First-principles data

At the r2SCAN+rVV10 level, ZrCp(NMe2)3 adsorbed on α-cristobalite SiO2(101) with 4.9 single silanols per nm² (coverage 0.61 × 10¹⁴ cm⁻², molecular state) (remark: at best metastable, as a reacted form is lower in r2SCAN+rVV10) shows a substrate deformation energy E_def,sub of 0.69 eV, an adsorbate distortion energy of 0.24 eV, an interaction energy of adsorbate and substrate frozen in their adsorbed geometries of -2.07 eV and a nonlocal dispersion contribution to the adsorption energy of -0.56 eV.